* ZrTiV2Co4Si4 (Pm): r2SCAN meta-GGA density of states within about 0.4 eV of the Fermi energy 0.732 states/eV per atom
* Ga (Fm-3m): rVV10 density of states within about 0.4 eV of the Fermi energy 0.390 states/eV per atom